Calculated properties

| Formula | Space group | Case | Functional | Remark | ΔH_f [eV per atom] |
|---|---|---|---|---|---|
| InAlAsBi | No. 25 | - | PET-OMAD-S (machine-learned potential) | - | -0.06 |
| Fe4CoCuNi2 | No. 123 | m/n superlattice, m = 1, n = 1 | MACE-MPA-0 (machine-learned potential) | - | 0.03 |
| LaHO2 | P21/m | - | PBE | - | -2.55 |
| TaVCN | No. 156 | - | PBE | - | -0.65 |
| CoCuAs2P2 | No. 1 | m/n superlattice, m = 4, n = 4 | PBE | - | -0.12 |
| HfSn3Se8 | No. 8 | - | optB88-vdW | - | -0.55 |
| ordered Zr0.5Ti0.5Si | No. 26 | m/n superlattice, m = 4, n = 4 | PBEsol | - | -0.91 |
| NbCr2RuCN | No. 6 | m/n superlattice, m = 2, n = 2 | r²SCAN | doubtful: it includes the strain energy of another functional's geometry | -0.07 |
| PbSnSeS | P4/mmm | - | LDA | - | -0.51 |
| VNbAsP | No. 44 | - | PW91 | doubtful: it includes the strain energy of another functional's geometry | -0.73 |
| Cd2AsBr | - | 2D sheet | r²SCAN | doubtful: it includes the strain energy of another functional's geometry | -0.44 |
| Co2AgPd | P-6m2 | 2 + 2 superlattice | PBE | - | 0.27 |
| MnCoAs2P2 | P2 | 2 + 2 superlattice | PBEsol | - | -0.45 |
| NaAgO | No. 47 | m/n superlattice, m = 1, n = 1 | r²SCAN | - | -0.86 |
| ordered AlSb0.5As0.5 | No. 115 | m/n superlattice, m = 1, n = 1 | r²SCAN | - | -0.41 |
| ordered Zr0.5Ti0.5NbSi2 | No. 47 | m/n superlattice, m = 1, n = 1 | PBEsol | doubtful: it includes the strain energy of another functional's geometry | -0.51 |